Simulation summary

When Na$_{2}$Ag$_{2}$PuTe$_{4}$ (C2/m) is calculated with r2SCAN+rVV10, the largest sphere-integrated spin magnetisation is 4.75 μ_B.
We ran r2SCAN+U on BaCu$_{2}$V$_{2}$O$_{8}$ (I-42d) and found that its largest sphere-integrated spin magnetisation is 0.71 μ_B, its average spin splitting within 1 eV below the valence band maximum is 0.011 eV, its mean spin-splitting energy over the first 1 eV of the unoccupied bands is 0.013 eV and its energy of the lowest competing magnetic order relative to the lowest altermagnetic order is 0.0 meV per magnetic atom.
We ran r2SCAN+U on Fe2SiO4 (R-3) and found that its largest sphere-integrated spin magnetisation is 3.50 μ_B. In experiments on Fe2SiO4 (Pnma), the ordered moment is 4 μB (for Fe, 4.2 K, Fe I site).
When Mg4MnSe5 (C2/m) is calculated with r²SCAN, the largest sphere-integrated spin magnetisation is 4.45 μ_B.
We ran r²SCAN on FrIrF$_{6}$ (C2/m) and found that its largest sphere-integrated spin magnetisation is 0.91 μ_B.
We ran r²SCAN on VMnAl (I4mm) and found that its largest sphere-integrated spin magnetisation is 2.90 μ_B.
We ran r2SCAN+U on SrCuZn(PO$_{4}$)$_{2}$ (P-1) and found that its largest sphere-integrated spin magnetisation is 0.74 μ_B.
We ran r²SCAN on La$_{4}$InGe (C2/c) and found that its largest sphere-integrated spin magnetisation is 0.18 μ_B and its energy of the lowest competing magnetic order relative to the lowest altermagnetic order is -5.1 meV per magnetic atom.
When cobalt(II) selenide (Pmmn) is calculated with r2SCAN+rVV10, the largest sphere-integrated spin magnetisation is 1.82 μ_B.
We ran r2SCAN+U on BaLaCuCoO$_{5}$ (P4mm) and found that its largest sphere-integrated spin magnetisation is 2.70 μ_B.
We ran r2SCAN+U on TlMnNpCl$_{6}$ (P-31c) and found that its largest sphere-integrated spin magnetisation is 4.51 μ_B.
We ran r²SCAN on AuCrS4 (P2/m) and found that its largest sphere-integrated spin magnetisation is 2.73 μ_B.
We ran r²SCAN on MoCo3Ni12 (P4/mmm) and found that its largest sphere-integrated spin magnetisation is 2.14 μ_B.
When Sc2Fe2In (C2/m) is calculated with r²SCAN, the largest sphere-integrated spin magnetisation is 2.61 μ_B.
We ran r²SCAN on TiPtAl (P63/mmc) and found that its largest sphere-integrated spin magnetisation is 0.40 μ_B.
We ran r²SCAN on K$_{2}$AmTe$_{3}$O$_{12}$ (R-3m) and found that its largest sphere-integrated spin magnetisation is 4.55 μ_B.
We ran r²SCAN on MnRu2Rh9 (P-1) and found that its largest sphere-integrated spin magnetisation is 3.60 μ_B.
When Mn$_{3}$Sn$_{5}$Cl$_{16}$ (P1) is calculated with r2SCAN+U+rVV10, the largest sphere-integrated spin magnetisation is 4.49 μ_B.
We ran r2SCAN+rVV10 on LiTlPaTe3 (P21/m) and found that its largest sphere-integrated spin magnetisation is 1.05 μ_B.
When Li$_{3}$PaZr$_{2}$Se$_{6}$ (C2/m) is calculated with r²SCAN, the largest sphere-integrated spin magnetisation is 0.93 μ_B.
We ran r²SCAN on LaMnGa$_{4}$ (Cmcm) and found that its largest sphere-integrated spin magnetisation is 3.43 μ_B.
When Sr$_{3}$MnTiO$_{7}$ (I4mm) is calculated with r2SCAN+U, the largest sphere-integrated spin magnetisation is 2.57 μ_B.
When EuCuGa$_{3}$ (I4mm) is calculated with r²SCAN, the largest sphere-integrated spin magnetisation is 6.76 μ_B.
When FeVTe$_{2}$ (P2$_{1}$/c) is calculated with r2SCAN+rVV10, the largest sphere-integrated spin magnetisation is 2.90 μ_B and the energy of the lowest competing magnetic order relative to the lowest altermagnetic order is -171 meV per magnetic atom.